Computed values

At the r²SCAN level, tetragonal Hf2RuAu3 in P4mm, No. 99 shows a nearest neighbours (Hf–Ru) of 2.80 Å, a nearest neighbours (Hf–Au) of 2.81 Å, a nearest neighbours (Au–Au) of 2.85 Å and a nearest neighbours (Ru–Au) of 2.88 Å.
According to r²SCAN, Mn2N in P42/mnm has a nearest neighbours (Mn–N) of 2.02 Å.
According to r²SCAN, VFeRuSi in F-43m has a nearest neighbours (Fe–Si) of 2.51 Å, a nearest neighbours (V–Fe) of 2.51 Å and a nearest neighbours (V–Ru) of 2.51 Å.
According to r²SCAN, LaRhZn4 in F-43m has a nearest neighbours (Zn–Zn) of 2.56 Å, a nearest neighbours (Rh–Zn) of 3.06 Å and a nearest neighbours (La–Zn) of 3.07 Å.
According to r²SCAN, tetragonal TiCoIrGe in I-4m2, No. 119 has a nearest neighbours (Co–Ge) of 2.63 Å, a nearest neighbours (Ti–Co) of 2.63 Å and a nearest neighbours (Ti–Ir) of 2.63 Å.
According to r²SCAN, tetragonal Mn3Co4Ge in I4/mmm, No. 139 has a nearest neighbours (Mn–Co) of 2.45 Å and a nearest neighbours (Co–Ge) of 2.47 Å.
According to r2SCAN+rVV10, Sr3Sb2Te2S4 in R-3m has a nearest neighbours (Sb–Te) of 2.98 Å and a nearest neighbours (Sr–S) of 2.98 Å.
At the r2SCAN+U level, tetragonal BaLaCuCoO5 in P4mm, No. 99 shows a nearest neighbours (Co–O) of 1.77 Å, a nearest neighbours (Cu–O) of 1.98 Å, a nearest neighbours (La–O) of 2.49 Å and a nearest neighbours (Ba–O) of 2.80 Å.
At the r²SCAN level, Na2TaVSe4 in P-6m2 shows a nearest neighbours (V–Se) of 2.58 Å, a nearest neighbours (Ta–Se) of 2.63 Å and a nearest neighbours (Na–Se) of 2.92 Å.
According to r²SCAN, LaNiZn2 in Cmcm has a nearest neighbours (Ni–Zn) of 2.54 Å and a nearest neighbours (La–Ni) of 2.60 Å.
At the r²SCAN level, rhombohedral K2Zr(OH)6 in R-3, No. 148 shows a nearest neighbours (O–H) of 0.98 Å, a nearest neighbours (Zr–O) of 2.11 Å and a nearest neighbours (K–O) of 2.78 Å.
At the r²SCAN level, tetragonal ZrIn2Al in P4/mmm, No. 123 shows a nearest neighbours (In–In) of 3.01 Å and a nearest neighbours (Zr–Al) of 3.01 Å.
According to r2SCAN+rVV10, monoclinic In2NpBr4Cl2 in C2/m, No. 12 has a nearest neighbours (Np–Cl) of 2.57 Å, a nearest neighbours (Np–Br) of 2.77 Å and a nearest neighbours (In–Cl) of 3.16 Å.
At the r²SCAN level, tetragonal FeCo2Pt9 in P4/mmm, No. 123 shows a nearest neighbours (Co–Pt) of 2.73 Å, a nearest neighbours (Fe–Pt) of 2.74 Å and a nearest neighbours (Pt–Pt) of 2.74 Å.
At the r²SCAN level, Mg2NiIn2 in I41/amd shows a nearest neighbours (Ni–In) of 2.62 Å and a nearest neighbours (Mg–Ni) of 2.65 Å.
According to r²SCAN, orthorhombic Nb3Rh3Ir2 in Pmmm, No. 47 has a nearest neighbours (Nb–Rh) of 2.71 Å and a nearest neighbours (Nb–Ir) of 2.75 Å.
At the r2SCAN+rVV10 level, C24H26Cd2N4O10 in P-1 shows a nearest neighbours (Cd–O) of 2.22 Å.
According to r²SCAN, tetragonal Co4PdPt5 in P4/mmm, No. 123 has a nearest neighbours (Co–Pt) of 2.61 Å and a nearest neighbours (Pd–Pd) of 2.69 Å.
According to r²SCAN, monoclinic MgZn5Ga6 in P2/m, No. 10 has a nearest neighbours (Zn–Zn) of 2.73 Å, a nearest neighbours (Ga–Ga) of 2.79 Å, a nearest neighbours (Zn–Ga) of 2.80 Å and a nearest neighbours (Mg–Ga) of 2.83 Å.
According to r²SCAN, tetragonal KPt4Ge4 in I422, No. 97 has a nearest neighbours (Pt–Ge) of 2.49 Å and a nearest neighbours (K–Pt) of 3.41 Å.
At the r²SCAN level, orthorhombic RbTaMoO6 in Imma, No. 74 shows a nearest neighbours (Mo–O) of 1.89 Å, a nearest neighbours (Ta–O) of 1.96 Å and a nearest neighbours (Rb–O) of 3.12 Å.
At the r2SCAN+U level, monoclinic Ce4FeO10 in P2/c, No. 13 shows a nearest neighbours (Fe–O) of 1.98 Å and a nearest neighbours (Ce–O) of 2.34 Å.
According to r²SCAN, TaVWMo in F-43m has a nearest neighbours (Ta–Mo) of 2.73 Å, a nearest neighbours (Ta–V) of 2.73 Å and a nearest neighbours (V–W) of 2.73 Å.
At the r²SCAN level, orthorhombic Cs2Au3Tl in Pmma, No. 51 shows a nearest neighbours (Au–Tl) of 2.81 Å, a nearest neighbours (Au–Au) of 2.84 Å and a nearest neighbours (Cs–Au) of 3.60 Å.
At the r2SCAN+rVV10 level, monoclinic K3Mg2USe6 in C2/m, No. 12 shows a nearest neighbours (U–Se) of 2.77 Å, a nearest neighbours (Mg–Se) of 2.78 Å and a nearest neighbours (K–Se) of 3.25 Å.
According to r²SCAN, RbIn(SO4)2 in C2/m has a nearest neighbours (S–O) of 1.45 Å, a nearest neighbours (In–O) of 2.12 Å and a nearest neighbours (Rb–O) of 2.99 Å.
At the r²SCAN level, rhombohedral WB2 in R-3m, No. 166 shows a nearest neighbours (B–B) of 1.74 Å and a nearest neighbours (W–B) of 2.21 Å.
According to r²SCAN, rhombohedral Li2AgAlF6 in R3, No. 146 has a nearest neighbours (Al–F) of 1.80 Å, a nearest neighbours (Li–F) of 1.86 Å and a nearest neighbours (Ag–F) of 2.34 Å.
According to r²SCAN, SrAg2Zn in Pnma has a nearest neighbours (Ag–Zn) of 2.69 Å and a nearest neighbours (Sr–Zn) of 3.20 Å.
According to r2SCAN+U, Pb4VSb3O13 in Cm has a nearest neighbours (Sb–O) of 1.94 Å, a nearest neighbours (V–O) of 2.01 Å and a nearest neighbours (Pb–O) of 2.27 Å.
According to r2SCAN+rVV10, rhombohedral Y8GaGe3Se4 in R-3m, No. 166 has a nearest neighbours (Y–Ge) of 2.85 Å, a nearest neighbours (Y–Ga) of 2.89 Å and a nearest neighbours (Y–Se) of 2.94 Å.
At the r²SCAN level, orthorhombic FeRh14Cu in Amm2, No. 38 shows a nearest neighbours (Fe–Rh) of 2.64 Å, a nearest neighbours (Rh–Rh) of 2.65 Å and a nearest neighbours (Rh–Cu) of 2.66 Å.